First-principles data

formula & case & theory & remark & result \\
\hline
a free-standing (011) film of 8 cation layers cut from polar orthorhombic (Pca21) HfO2 & polar axis c, with 1 NH3 taken up on each face per 37 Å² cell & LDA on r²SCAN+rVV10 geometries & not checked against measurements; includes the effect of the field from its faces' net charge; it may have no barrier to the lower form; only metastable & excess energy per surface area (mean of both faces, relative to the crystal and free NH3 at 0 K) 1.276 J/m²; energy relative to the bulk monoclinic (P21/c) phase and free NH3 at 0 K 418.2 meV per cation \\
free-standing Hf0.5Zr0.5O2 slab (parent phase: polar orthorhombic Pca21, orientation: (011), cation layers: 8) & polar axis c, Hf and Zr in alternate planes, with 2 × (F⁻ added on the positive face and O replaced by F on the negative face) per 37 Å² cell, faces named by its polarization as cut & PBEsol on r²SCAN+rVV10 geometries & not checked against measurements; the film left that phase as it relaxed, and what it became depends on the search & excess energy per surface area (mean of both faces, relative to the crystal and free HF and H2O at 0 K) 0.623 J/m²; energy relative to the bulk monoclinic (P21/c) phase and free HF and H2O at 0 K 237.3 meV per cation; vacuum level at the polarization's positive face minus that at its negative face 0.00 eV \\
(100) slab in vacuum with 2 cation layers cleaved from bulk α-PbO2-type TiO2 (space group Pbcn) & indexed with a = 4.5 Å, b = 5.5 Å, c = 4.9 Å, no adsorbates & r²SCAN+rVV10 & not checked against measurements; the film left that phase as it relaxed, and what it became depends on the search & excess energy per surface area (mean of both faces, relative to the crystal) 1.592 J/m²; magnitude of the difference between its faces' vacuum levels 0.00 eV \\
free-standing ZrO2 slab (parent phase: polar orthorhombic Pca21, orientation: (101), cation layers: 8) & c-axis polarization, substitution of 2 F for one O on both sides of the slab (2 per side, cell area 37 Å²) & PBEsol on r²SCAN+rVV10 geometries & not checked against measurements; includes the effect of the field from its faces' net charge; it may have no barrier to the lower form; only metastable & excess energy per surface area (mean of both faces, relative to the crystal and free HF and H2O at 0 K) -0.205 J/m²; energy relative to the bulk monoclinic (P21/c) phase and free HF and H2O at 0 K -7.1 meV per cation; energy change from the bare film (per O replaced by 2 F, taking up HF and giving off H2O, negative if favorable) -2.302 eV \\